Simulation summary

DFT-LDA gives MgLuZn (P-62m) an E_f of -0.2 eV/atom.
HSE06 hybrid DFT gives HfPt2Au (I4/mmm) a calculated band-gap energy of 0.0 eV.
LDA (VWN) gives W2VSi6 (Fmmm) a calculated band-gap energy of 0.0 eV.
DFT (PBEsol) gives InGa2NAs2 (Imm2) a B_0 of 84 GPa.
DFT (PBEsol) predicts that ZrZnCoAl (F-43m) has an E_f of -0.4 eV/atom.
r²SCAN+SOC predicts that Pd2AuSn2 (P3m1) has an E_f of -0.4 eV/atom.
DFT (PBEsol) predicts that K2LiSb (R3m) has a conduction-band effective mass of 0.14 mₑ.
HISS predicts that TiIrCuAl6 (P4mm) has a calculated band-gap energy of 0.0 eV.
r2SCAN meta-GGA predicts that HgInSbSe (R3m) has a G_H of 17.98 GPa, a VRH Young's modulus of 47.40 GPa, an elastic stiffness constant C11 of 69.14 GPa, an elastic stiffness constant C12 of 29.08 GPa, an elastic stiffness constant C13 of 28.28 GPa and an elastic stiffness constant C33 of 81.75 GPa.
EV93 predicts that K2CdPbO4 (P2/m) has a reciprocal of the direction-averaged inverse hole effective mass of 1.564 mₑ.
DSH gives InGaAlN3 (Cm) a calculated direct band gap of 2.868 eV.
PET-OMat-S (machine-learned potential) gives W2Ru3PtNi2 (Fmmm) a B_0 of 272 GPa.
r2SCAN meta-GGA predicts that Mg2Ru2P (P4/mbm) has an E_f of -0.5 eV/atom.
vdW-DF-C09 predicts that Nb2SSe3 (P3m1) has an electronic DOS in a window of about ±0.2 eV centered on the Fermi energy of 0.959 states/eV per atom.
MS-B86bl predicts that TiNbCr4 (F-43m) has an electronic DOS in a window of about ±0.2 eV centered on the Fermi energy of 0.616 states/eV per atom.
MS-PBEl predicts that MoCu (P21/m) (remark: doubtful: it includes the strain energy of another functional's geometry) has an E_f of 0.2 eV/atom.